First-principles data

* (2×1) Si(100) with Br on every dimer atom, one each, etch step (*Si)2SiBr2 + Br(g) → (*Si)SiBr3 + *Si• (Br• breaking the Si-Si back bond; once the site has reacted with 1 Br2), 1.18 nm² cell: HSE06-D3(BJ)//r²SCAN+rVV10 with a ωB97M-V cluster correction (remark: not checked against measurements; includes the strain of a crowded layer; one ligand starts as a bridge to another atom; other bonds change too; without the halogen atom's spin-orbit coupling) ΔE from the separated reactants to the product -0.55 eV
* amorphous SiO2 surface with an OH density of 4.1 nm⁻², reaction O-H* + Ru(PhEt)(Et-chd) → O-Ru(PhEt)(Et-chd·H)* (Ru(PhEt)(Et-chd) = (1-ethyl-1,4-cyclohexadiene)(ethylbenzene)ruthenium) at a full inhibitor layer of acetic acid (bound by AcOH + OH* → C2H3O2* + H2O; 3.4 per nm²), less one molecule per cell,, 1.45 nm² cell: r²SCAN+rVV10 (remark: not checked against measurements; a spectator ligand has slipped on or left its metal; one patch of a glass that a learned potential made; the slab has a lower form) reaction energy with the products still adsorbed, referenced to the separated reactants 0.12 eV
* reaction Rh(MeCp)* + H* → Rh* + MeCpH* on Rh(111), MeCpH: 1-methylcyclopentadiene: optB88-vdW//rev-vdW-DF2 (remark: this method puts whole depositions too far uphill) ΔE_r (each adsorbed species calculated separately) 0.73 eV
* reaction Ir(Me-amd)* → Ir(CH3NC(CH2)NCH3)* + H* on Si-terminated IrSi(011) (axes b < a < c), Me-amd: N,N'-dimethylacetamidinate: r²SCAN+rVV10//rev-vdW-DF2 (remark: this method puts whole depositions too far uphill) ΔE_r (each adsorbed species calculated separately) 0.14 eV
* hydroxylated monoclinic ZrO2(-111) facet bearing 4.5 bridging OH groups per square nanometer, reaction [C4H9S]* + MoCl5 → Cl* + [C4H9S]MoCl4 at a full inhibitor layer of butanethiol (bound by BuSH + OH* → C4H9S* + H2O; 3.0 per nm²), 1.33 nm² cell: optB88-vdW//r²SCAN+rVV10 (remark: not checked against measurements) reaction energy including product desorption, relative to the separated reactants -0.20 eV
* clean TiN (100) facet, reaction BuSH → SH* + C4H9* (BuSH = butanethiol), 1.16 nm² cell: optB88-vdW//r²SCAN+rVV10 (remark: not checked against measurements) reaction energy with the products still adsorbed, referenced to the separated reactants -1.47 eV
* otherwise H-terminated Si(110), reaction Br* + H* → HBr(g) (recombinative desorption) at two top atoms that surface each other across a trough (Ge-Br and Ge-H), 1.25 nm² cell: r²SCAN+rVV10 (remark: not checked against measurements) net reaction energy to the desorbed, separated products 2.57 eV
* HCN_ad → CH_ad + N_ad on TiSi2(021) (C49 phase, Si termination, axes b > c > a): r²SCAN+rVV10//rev-vdW-DF2 (remark: not checked against measurements) ΔE_r (each adsorbed species calculated separately) -1.34 eV
* the reaction CH3C(O)CHO* → CH3C(CH)O* + O* on Cu(111): rev-vdW-DF2 (remark: not checked against measurements) ΔE_r (each adsorbed species calculated separately) 0.31 eV
* low-k organosilicate glass (SiCOH) with a 1:1 CH3:Si ratio (Si22C22O33H66 supercell), reaction Si-CH3 + H2 → Si-H + CH4 of one molecule with one Si-CH3 bond, at one 1.85 Å bond picked for a low product, with the attacked Si bonded to 3 O and 1 C, and the leaving C to 3 H and 1 Si at angles of 110°, 110° and 113° to the bond: rev-vdW-DF2 on r²SCAN+rVV10 geometries (remark: the same calculation in r2SCAN+rVV10 missed its lab check on reaction energies; the glass is a bond-switching model) energy change on reaction (starting from the free gas and the empty glass, by-product lost to the gas phase, negative if energetically favoured) -0.15 eV
* bare (110) face of tungsten, reaction HfCp(NMe2)3 → C11H22HfN3* + H* (by C-H scission; HfCp(NMe2)3 = (cyclopentadienyl)tris(dimethylamido)hafnium) at a full inhibitor layer of butanal (bound by butanal → C4H7O* + ½ H2; 4.0 per nm²), 1.48 nm² cell: r²SCAN+rVV10 (remark: not checked against measurements; a product has no bond to the surface, and might desorb) reaction energy with the products still adsorbed, referenced to the separated reactants -0.08 eV
* CH3CHNHCH3* → CH3CNHCH3* + H* on Ir(111): r²SCAN+rVV10//rev-vdW-DF2 (remark: not checked against measurements) ΔE_r (each adsorbed species calculated separately) -0.31 eV
* bare Ru(0001), reaction RuCp2 → C10H9Ru* + H* (by C-H scission; RuCp2 = bis(cyclopentadienyl)ruthenium) at a full inhibitor layer of bis(dimethylamino)dimethylsilane (bound by SiMe2(NMe2)2 → SiC6H17N2* + ½ H2; 1.9 per nm²), less one molecule per cell,, 1.57 nm² cell: rev-vdW-DF2//r²SCAN+rVV10 (remark: not checked against measurements) reaction energy with the products still adsorbed, referenced to the separated reactants -1.45 eV
* elementary step cyclo[CH(SiH2)CHCHCHCH]* ⟶ cyclo[CH(SiH)CHCHCHCH]* + H* on the Ni-terminated (100) facet of δ-Ni2Si in the cell setting b < a < c: rev-vdW-DF2 (remark: not checked against measurements) ΔE_r (each adsorbed species calculated separately) 0.12 eV
* reaction of Rh(CH3CH(CH2)CH3)(PF3)2* with H* to form Rh(PF3)2* and CH3CH(CH3)CH3* on Al/Rh-terminated RhAl(110): rev-vdW-DF2 (remark: this method puts whole depositions too far uphill) ΔE_r (each adsorbed species calculated separately) -0.83 eV
* elementary step RuF5(ads) + H(ads) → RuF4(ads) + HF(ads) on CsCl-type RuSi(110) with Ru/Si termination: rev-vdW-DF2 (remark: this method puts whole depositions too far uphill) ΔE_r (each adsorbed species calculated separately) 0.10 eV
* the reaction Al(C2H5)Cl* → AlCl* + C2H5* on Al/Co-terminated CoAl(110): RPBE//rev-vdW-DF2 (remark: this method puts whole depositions too far uphill) ΔE_r (each adsorbed species calculated separately) -0.03 eV
* step in which adsorbed CH2CCHCCH and adsorbed O react to give adsorbed CHCCHCCH and adsorbed OH on Mo(110): RPBE//rev-vdW-DF2 (remark: not checked against measurements) ΔE_r (each adsorbed species calculated separately) 0.44 eV
* Si27C18O45H54 supercell representing low-k OSG (SiCOH) with 2 terminal methyls per 3 Si, reaction Si-O + H2S → Si-SH + H-O of one molecule with one Si-O bond, at one 1.63 Å bond picked for a low transition state, with the attacked Si bonded to 4 O, and the leaving O to 2 Si at an angle of 126° to the bond: r²SCAN+rVV10 (remark: this method missed its lab check on reaction energies; the glass is a bond-switching model) ΔE_rxn (vs. free molecule + empty glass, negative = favourable) 0.16 eV
* amorphous Al2O3 surface with an OH density of 7.2 nm⁻², reaction HfCl4 → HfCl3* + Cl*, 1.11 nm² cell: ωB97M-V//r²SCAN+rVV10 (remark: not checked against measurements; one patch of a glass that a learned potential made; other bonds change too; the product is barely a minimum; the slab has a lower form) reaction energy with the products still adsorbed, referenced to the separated reactants -2.68 eV
* elementary step CH2NH* → CHNH* + H* on Si-terminated MoSi2(10-11) (hexagonal phase): RPBE//rev-vdW-DF2 (remark: not checked against measurements) ΔE_r (each adsorbed species calculated separately) 0.12 eV
* bond-breaking step that turns adsorbed CH3NCH into adsorbed CH3NC plus hydrogen adatom on Co/Si-terminated CoSi(100): optB88-vdW//rev-vdW-DF2 (remark: not checked against measurements) ΔE_r (each adsorbed species calculated separately) 0.32 eV
* the reaction NiI* → Ni* + I* on Si-terminated NiSi2(111): RPBE//rev-vdW-DF2 (remark: this method puts whole depositions too far uphill) ΔE_r (each adsorbed species calculated separately) 0.03 eV
* elementary step acac* → CH3C(O)CHC(CH2)O* + H* on the (0001) surface of cobalt, acac: acetylacetonate: rev-vdW-DF2 (remark: not checked against measurements) ΔE_r (each adsorbed species calculated separately) -0.12 eV